{"formula": "RhPu2N2", "sg": "I4/mmm", "xc": "DFT-r2SCAN", "volume [Å³ per atom]": 15.1}